Computed values

r²SCAN+rVV10 gives half-Heusler ZrCoBi (110) deposited on orthorhombic GeSe (001) a work of separation per unit area of 1.47 J/m^2, a smallest cross-interface atomic separation of 2.31 Å and an interface dipole potential step ΔV of -0.790 eV. r²SCAN+rVV10 gives body-centered cubic Mo (111) deposited on hexagonal MoSe2 (0001) (remark: this method failed a lab check: work of separation) a work of separation per unit area of 1.28 J/m^2.